Computed values

a-InGaZnO (In:Ga:Zn = 2:1:2) with one O atom replaced by F, O site originally coordinated by Zn (1.98 Å) and two In (2.08 and 2.09 Å)
functional: HSE06 (relaxed in HSE06)
remark: a learned potential made the glass; not checked against measurements; one site in one model
Fermi level, counted upwards from the conduction band minimum, at which the ion takes two electrons and parts into a neutral O vacancy and a distant ion (charge +1): 0.55 eV

fluorine incorporated in place of oxygen in a low-density amorphous InGaZnO4 network (mass density 5.53 g/cm³), first shell of the O site before the defect is introduced: Ga at 1.87 Å, In at 2.11, 2.24 and 2.42 Å
functional: r2SCAN
remark: a learned potential made the glass; not checked against measurements; one site in one model; includes a lasting rearrangement of the glass
Fermi level, counted upwards from the conduction band minimum, at which the ion takes two electrons and parts into a neutral O vacancy and a distant ion (charge +1): 0.69 eV

a-InGaZnO (In:Ga:Zn = 3:1:1) with one O atom replaced by F, at the position of a host O atom formerly bound to In (2.03 Å), In (2.06 Å) and In (2.09 Å)
functional: HSE06 (relaxed in HSE06)
remark: a learned potential made the glass; not checked against measurements; one site in one model
Fermi level, counted upwards from the conduction band minimum, at which the ion takes two electrons and parts into a neutral O vacancy and a distant ion (charge +1): 0.67 eV